Calculated properties

1. CH3NHC(ads) → CH3NC(ads) + H(ads) on the Ni(111) surface: r²SCAN+rVV10//rev-vdW-DF2 (remark: not checked against measurements) energy of reaction with all species adsorbed separately 0.04 eV
2. bare TiN(100), surface Ti atom (bonded to 5 N, and to Cl of the adsorbate; 0.1 Å below the adsorbate-free surface's top heavy atom; one of 2 alike) beside reacted SiH2Cl2 (split into ClH2Si (on Ti) and Cl (on Ti)), coverage 0.86 per nm²: RPBE ΔSCF on r²SCAN+rVV10 geometries (remark: its lab check passed, but had no case like this; its calibration, in a metal, may not carry over; other products may be lower) binding energy of the Ti 2p3/2 photoemission line (zero at the Fermi level, calibrated using one measured line) 454.95 eV
3. SrTiO3 (perovskite, 8 f.u. cell, 1 Ba in place of Sr), space group R3m, zero stress, pseudocubic axes with a ≤ b ≤ c: PBEsol on r²SCAN+rVV10 geometries (remark: this method missed its lab check) high-frequency dielectric constant along a 6.24, ε∞ along b 6.24, high-frequency dielectric constant along c 6.24
4. Heusler ScCu2In in Fm-3m, r2SCAN lattice parameters and atomic positions: r²SCAN + Boltzmann transport with a constant relaxation time (remark: this method missed its lab check on Hall coefficients for a constant mean free path; the mean Hall coefficient's sign depends on the scattering that is assumed) ordinary low-field Hall coefficient RH at 295 K (negative for electrons) -0.264 ×10⁻¹⁰ m³/C
5. SiC in P63mc, extrinsic stacking fault on (0001): DFT (r2SCAN) (remark: not checked against measurements) fault energy per unit area -56.9 mJ/m², unrelaxed fault energy -54.2 mJ/m²
6. (0001) face of wurtzite-structure ZnO after hydroxylation, carrying 5.6 OH bridges per nm², surface O atom (bonded to H and Zn, and to Mo of the adsorbate; 0.7 Å above the adsorbate-free surface's top heavy atom) beside the adsorbed product of the step O-H* + MoO2Cl2 → O-MoO2Cl* + HCl, θ = 0.92 nm⁻²: r²SCAN ΔSCF on r²SCAN+rVV10 geometries (remark: its lab check passed, but had no case like this; the slab has an unscreened polarization field; the slab's own field lowers the top's lines by roughly 0.2 eV against the substrate's; the product may have lower forms) O 1s XPS binding energy referred to the vacuum level of the surface before adsorption and calibrated to a single measured peak 535.50 eV, ΔBE(O 1s) vs. the substrate peak 2.23 eV, initial-state contribution to the O 1s core-level shift relative to the substrate peak 1.16 eV
7. (11-20) surface of α-AlF3, ligand transfer F* + Al(CH3)3 → CH3* + AlF(CH3)2, which hands CH3 to a top Al atom (originally bonded to 5 F), 1.39 nm² surface cell: r²SCAN+rVV10 r(C-Al) at the TS, bond formed 1.99 angstrom, r(Al-F) at the TS, bond formed 1.79 angstrom, Al-C separation at the saddle point (bond broken in the reaction) 2.57 angstrom, F-Al separation at the saddle point (bond broken in the reaction) 1.86 angstrom, lower bound on the barrier's imaginary frequency along the reaction coordinate at the transition state 82 cm-1
8. InGaZnO4 (amorphous, quench rate = 270 K/ps), O atom (bonded to 2 In and 1 Zn; to 2 In and 2 Zn without the defect; 3.79 Å from the defect) at an O vacancy (charge 0; the missing O was bonded to 1 In, 1 Ga and 2 Zn; nearest metals Zn at 1.7 Å, Zn at 1.7 Å, Ga at 1.7 Å, In at 2.4 Å and In at 3.4 Å): LAK on r²SCAN geometries (remark: such values missed their lab check; a learned potential made the glass; includes a lasting rearrangement of the glass) ¹⁷O quadrupolar coupling constant C_Q 4.81 MHz
9. gas-phase dissociative electron attachment e⁻ + SiMe(SH) → SiMe⁻ + SH: CCSD(T)//ωB97X-D3(BJ) (remark: not checked against measurements) 0 K thermochemical threshold energy 2.93 eV
10. p(2×1)-O/Mo(110) (0.5 ML, threefold hollow), C atom (bonded to 3 H and O) of intact adsorbed MeOH, θ = 0.89 nm⁻²: r²SCAN ΔSCF on r²SCAN+rVV10 geometries binding energy of the C 1s photoemission line (zero at the Fermi level, calibrated using one measured line) 286.79 eV
11. splitting of the Si-H bond of the SiGe model compound Si(GeH3)3-H by the F⁻ anion in water, associative attack at 1 molar etchant, with 3 more water molecules included explicitly: ωB97M-V/C-PCM//B3LYP-D4 (remark: this method missed its lab check; the change with temperature is unreliable) lg(k/s⁻¹) per bond from Eyring theory at 80 °C and c(etchant) = 1 mol/L -7.1
12. gaseous BiI⁻, doublet, anion of: bismuth monoiodide: ωB97X-D3(BJ) (remark: a ground state's spin is unsure) energy of zero-point vibrations 0.010 eV, vibrational constant ωe 159 cm-1
13. AlN(0001) with H background coverage around the reaction site, reaction Ga(CH3)3(g) + NH2* → NH(Ga(CH3)2)* + CH4(g) (exchange with a surface group; the two bonds swap partners) at a surface Al atom, 75% H coverage of the top-layer atoms, H bonded to a neighbouring Al, lateral cell area 1.00 nm²: HSE06-D3(BJ)//r²SCAN+rVV10 (remark: not checked against measurements; a lower path may exist; the surface rearranged as it relaxed) surface reaction barrier from the adsorbed reactant, E_act 1.49 eV, ETS − E(separated reactants) 0.83 eV, reverse barrier from the adsorbed products 2.84 eV, maximum uphill energy along the full pathway through desorption, from any state to any later one 1.49 eV
14. Ru(0001), with a quarter layer of O in hcp hollows (2×2), Cl atom (bonded to Mo, and to Ru of the surface) of intact adsorbed MoOCl4, coverage 0.99 per nm²: RPBE ΔSCF on r²SCAN+rVV10 geometries (remark: its lab check passed, but had no case like this; at best metastable, as a reacted form is lower) binding energy of the Cl 2p3/2 photoemission line (zero at the Fermi level, calibrated using one measured line) 197.97 eV
15. amorphous In-Ga-Zn oxide (In:Ga:Zn = 1:3:6), Ga atom (neighbours O at 1.83, 1.87 and 1.88 Å; nearest metal Ga at 2.90 Å; 4.12 Å from the defect) with the most spin in its sphere at an O vacancy holding one H (charge 0; as H on metal; the missing O was bonded to 1 Ga and 3 Zn; nearest metals Ga at 1.8 Å, Zn at 1.9 Å, Zn at 2.2 Å, Zn at 2.7 Å and Zn at 3.3 Å): DFT (r2SCAN) (remark: a learned potential made the glass; this form is never the stable one in HSE06) s-orbital spin population in the atom's PAW sphere 0.127 electrons, l = 1 projected spin population in the atom's PAW augmentation sphere 0.122 electrons, d contribution to the atomic spin moment inside the PAW sphere 0.007 electrons
16. amorphous In-Ga-Zn-O (In:Ga:Zn = 5:1:3), In atom (bonded to 5 O; 4.00 Å from the defect) at interstitial H (charge -1; as H on metal; nearest metals In at 2.0 Å, In at 2.0 Å, Zn at 2.4 Å, Zn at 2.8 Å and In at 3.6 Å): DFT (r2SCAN) (remark: such values missed their lab check, which had only other elements; a learned potential made the glass; usually not the lowest form at this charge; the sign means little, as η is near 1) ¹¹⁵In C_Q -174 MHz, asymmetry parameter η of the electric field gradient tensor 0.90